{"formula": "Mo2Cr3Fe", "sg": "R-3m", "xc": "hybrid DFT (HSE06)", "density of states within about 0.4 eV of the Fermi level [states/eV per atom]": 0.762}
{"formula": "Cs2TaBr6", "sg": "Fm-3m", "xc": "r²SCAN+SOC", "density of states within about 0.4 eV of the Fermi level [states/eV per atom]": 0.655}
{"formula": "SrPtZn", "sg": "P-6m2", "case": "Ni_Zn defect, 1 in 8", "xc": "optB88-vdW", "density of states within about 0.4 eV of the Fermi level [states/eV per atom]": 0.449}
{"formula": "MoP2", "sg": "Cmc21", "case": "Se substituting for Mo, 1 in 12", "xc": "DFT (PBEsol)", "density of states within about 0.4 eV of the Fermi level [states/eV per atom]": 0.192}
{"formula": "Mg4Ag3Sn", "sg": "R-3m", "xc": "DFT (LDA)", "density of states within about 0.4 eV of the Fermi level [states/eV per atom]": 0.272}
{"formula": "Sn2GeSi", "sg": "P-6m2", "case": "In_Si defect, 1 in 8", "xc": "DFT (r2SCAN)", "density of states within about 0.4 eV of the Fermi level [states/eV per atom]": 0.108}
{"formula": "Cu3AsS4", "sg": "P-43m", "case": "neutral Cl interstitial, 32-atom cell", "xc": "DFT (r2SCAN)", "density of states within about 0.4 eV of the Fermi level [states/eV per atom]": 0.310}
{"formula": "W5Mo3", "sg": "R32", "case": "neutral N interstitial, 32-atom cell", "xc": "HISS", "density of states within about 0.4 eV of the Fermi level [states/eV per atom]": 0.339}
{"formula": "PdNi7", "sg": "Fm-3m", "case": "Cd_Pd defect, 1 in 4", "xc": "DFT (PBEsol)", "density of states within about 0.4 eV of the Fermi level [states/eV per atom]": 1.512, "largest spin moment on one atom [μB]": 0.702}
{"formula": "Zr5Ge3N", "sg": "P6_3/mcm", "case": "B_N defect, 1 in 4", "xc": "DFT (PBEsol)", "density of states within about 0.4 eV of the Fermi level [states/eV per atom]": 0.489}
{"formula": "Ti3SiN2", "sg": "P63/mmc", "case": "Sn substituting for Si, 1 in 8", "xc": "hybrid DFT (HSE06)", "density of states within about 0.4 eV of the Fermi level [states/eV per atom]": 0.290}
{"formula": "ZrV7C4S4", "sg": "P-3m1", "case": "middle pair", "xc": "DFT (PBEsol)", "density of states within about 0.4 eV of the Fermi level [states/eV per atom]": 0.677, "interaction energy of the pair (negative for attraction) [eV]": 0.368}
{"formula": "cubic perovskite BaMoO3", "xc": "optB88-vdW", "density of states within about 0.4 eV of the Fermi level [states/eV per atom]": 0.414}
{"formula": "Sc2Pd8Te", "sg": "P4/mmm", "case": "neutral Pd-on-Sc antisite, 33-atom cell", "xc": "r²SCAN+SOC", "density of states within about 0.4 eV of the Fermi level [states/eV per atom]": 0.440}
{"formula": "trichromium silicide (Cr3Si)", "sg": "Pm-3n", "case": "Cu_Cr defect, 1 in 24", "xc": "DFT (LDA)", "density of states within about 0.4 eV of the Fermi level [states/eV per atom]": 0.752}
{"formula": "ScNiGa4", "sg": "P2_1/m", "case": "In_Ga defect (2-fold site), 1 in 16", "xc": "optB88-vdW", "density of states within about 0.4 eV of the Fermi level [states/eV per atom]": 0.329}
{"formula": "ThPtAl", "sg": "P31m", "case": "V_Th× defect, 54-atom cell", "xc": "hybrid DFT (HSE06)", "density of states within about 0.4 eV of the Fermi level [states/eV per atom]": 0.401}
{"formula": "WTiO4", "sg": "I-4m2", "case": "N substituting for O (next to 2 Ti and 1 W), 25% N", "xc": "TPSS", "density of states within about 0.4 eV of the Fermi level [states/eV per atom]": 0.464}
{"formula": "Ti2CoGa", "sg": "P4/mmm", "case": "Ni_Co defect, 1 in 8", "xc": "DFT (r2SCAN)", "density of states within about 0.4 eV of the Fermi level [states/eV per atom]": 0.946}
{"formula": "AlB2-type uranium diboride", "case": "O_i× defect, 36-atom cell", "xc": "hybrid DFT (HSE06)", "density of states within about 0.4 eV of the Fermi level [states/eV per atom]": 0.584}
{"formula": "La2PtAu3Al4", "sg": "P-4m2", "case": "Au_La× defect, 30-atom cell", "xc": "HISS", "density of states within about 0.4 eV of the Fermi level [states/eV per atom]": 0.388}
{"formula": "4Hb-tantalum diselenide", "case": "S_Se defect (site 2 of 2), 1 in 32", "xc": "r²SCAN+SOC", "remark": "doubtful: the cells may differ in a second way, such as a distortion that only some of them made, so their differences needn't come from the stated change", "density of states within about 0.4 eV of the Fermi level [states/eV per atom]": 0.486}
{"formula": "Ta4Ti2SnPb", "sg": "C2", "xc": "BEEF-vdW", "density of states within about 0.4 eV of the Fermi level [states/eV per atom]": 1.153}
{"formula": "TiAlN2", "sg": "I-42d", "case": "Ga_Al defect, 1 in 8", "xc": "DFT (LDA)", "density of states within about 0.4 eV of the Fermi level [states/eV per atom]": 0.530}